RPBE//rev-vdW-DF2 gives the reaction Ru(dmpd)2* → Ru(CH3C(CH2)CHC(CH2)CH2)(dmpd)* + H* on Ru(10-15) precovered with 5.9 O per nm² (1.69 nm² cell, dmpd: 2,4-dimethylpentadienyl) (remark: the layer rearranges into a higher form than its reference, and a lower one may exist; the search may have missed a lower arrangement of the layer) a transition-state level on the energy profile, with the gas-phase reactant as zero of 1.54 eV.